Computed values

Within r2SCAN meta-GGA, WZnMg$_2$O$_6$ (R3) is found to have a bulk modulus of 150 GPa.
Within r2SCAN+rVV10, Ni$_2$NbTe$_2$Se (P2$_1$/m) is found to have a bulk modulus of 38 GPa.
Within r2SCAN meta-GGA, half-Heusler BiRhHf is found to have a bulk modulus of 139 GPa.
Ag$_2$CaBaP$_2$ (P$\bar{3}$m1) was studied in r2SCAN meta-GGA, where its bulk modulus equals 62 GPa.
Within r2SCAN meta-GGA, Ca$_3$F$_7$ (C2/m) is found to have a bulk modulus of 64 GPa.
AlGeSe3 (P-31m) was studied in r2SCAN+rVV10, where its bulk modulus equals 36 GPa.
DyRuGa3 (Pm-3m) was studied in r2SCAN meta-GGA, where its bulk modulus equals 123 GPa.
CrAgTeO$_6$ (Cc) was studied in r2SCAN meta-GGA, where its bulk modulus equals 105 GPa.
La2Cu6Si3 (P-62m) was studied in r2SCAN meta-GGA, where its bulk modulus equals 100 GPa.
Within r2SCAN meta-GGA, LaNiGa2Al4 (P4/mmm) is found to have a bulk modulus of 97 GPa.
Within r2SCAN meta-GGA, IrVP (Pnma) is found to have a bulk modulus of 223 GPa.
Ta$_2$Ti$_3$Ge$_3$ (P6$_3$/mcm) was studied in r2SCAN meta-GGA, where its bulk modulus equals 155 GPa.
Al$_3$Ag (Pmmn) was studied in r2SCAN meta-GGA, where its bulk modulus equals 99 GPa.
Al$_6$Zn$_2$Mg (C2/m) was studied in r2SCAN meta-GGA, where its bulk modulus equals 81 GPa.
Within r2SCAN+U, Fe$_3$Cr$_2$SbP$_6$O$_{24}$ (P1) is found to have a bulk modulus of 135 GPa.
Within r2SCAN+rVV10, La$_2$Sr$_4$Sb$_3$O$_2$ (I4/mmm) is found to have a bulk modulus of 52 GPa.
Within r2SCAN+rVV10, 6H-lead iodide is found to have a bulk modulus of 14 GPa. When PbI2 (P-3m1) is measured, the bulk modulus is 15.3 GPa.
AuPtMg (Cm) was studied in r2SCAN meta-GGA, where its bulk modulus equals 148 GPa.
InAu$_2$ (I4/mmm) was studied in r2SCAN meta-GGA, where its bulk modulus equals 98 GPa.
Ir$_3$Ti$_2$Mg (P4/mmm) was studied in r2SCAN meta-GGA, where its bulk modulus equals 185 GPa.
Mg6Rh5Pt (Immm) was studied in r2SCAN meta-GGA, where its bulk modulus equals 130 GPa.
Ba4MnP4 (P42/nmc) was studied in r2SCAN+rVV10, where its bulk modulus equals 42 GPa.
RhAg$_2$F$_8$ (C2/m) was studied in r2SCAN meta-GGA, where its bulk modulus equals 38 GPa.
Ni$_5$GeAs (P4/mmm) was studied in r2SCAN meta-GGA, where its bulk modulus equals 192 GPa.